DFT results

(11-20) Sc2C surface [P-3m1], slab thickness = 9.9 Å by SOGGA -> calculated band gap 0.00 eV
SrCu2Si2 [I4/mmm] by r²SCAN -> calculated band gap 0.00 eV
(100) Ca2Pd2Bi surface [C2/c], slab thickness = 19.4 Å by HSE06 -> calculated band gap 0.00 eV
Mg4IrRh3 [R-3m], (10-10) surface, 5.0 Å film by PBEsol -> calculated band gap 0.00 eV
RbO8 [C2/m], (100) surface, 14.0 Å film by PBEsol -> calculated band gap 0.00 eV
(100) W2IrRh surface [I4/mmm], slab thickness = 9.7 Å by BLYP -> calculated band gap 0.00 eV
Li8Rh4AlGa3 [P-43m] by PBEsol -> calculated band gap 0.00 eV
TaNb7O12 [R3] by HSE06 -> calculated band gap 0.72 eV
(100) Pd8Al2Sb surface [C2/m], slab thickness = 19.8 Å by HSE03 -> calculated band gap 0.00 eV
Rb3O4F [I4/mmm] by HSE06 -> calculated band gap 0.00 eV
K2Li2SnTe4, slab cut parallel to the (110) plane, about 9 Å thick, orientation given in the ordered crystal's axes, with selenium in place of the outermost tellurium by HSE06 -> calculated band gap 2.33 eV
(001) Pd2AuCu2 surface [C2/m], slab thickness = 12.9 Å by TASK -> calculated band gap 0.00 eV